crystal  case  method  remark  energy required for removal at the least strongly held site found, any ligands being taken from the surface [eV]
rearranged hydroxylated hexagonal La2O3(0001) surface with OH groups, after substitution of F for 7.5 OH per nm²  removal of one surface atom as LaF3(g), 1.20 nm² cell  r2SCAN+rVV10  not checked against measurements; an upper bound  7.02